Simulation summary

Compound & System & Method & Remark & C 1s core-level binding energy (CLBE, Fermi-level reference, aligned to one measured peak) [eV] \\
\hline
Ir(111)-(2×2) with 0.25 ML of O in fcc sites & C atom (in C5H4N; bonded to N and C, and to O of the surface) of reacted pyridine (split into C5H4N (on Ir and O) and H (on Ir)), coverage 0.98 × 10¹⁴ cm⁻² & RPBE ΔSCF on r²SCAN+rVV10 geometries & its lab check passed, but had no case like this; other products may be lower & 286.25 \\